Calculated properties

| Crystal | Functional | Remark | Activation energy (Ea) relative to the adsorbed reactant state [eV] |
|---|---|---|---|
| the reaction SiI3* → SiI2* + I* on Si-terminated NbSi2(10-12) | optB88-vdW//rev-vdW-DF2 | the same calculation in rev-vdW-DF2 missed its lab check | 0.07 |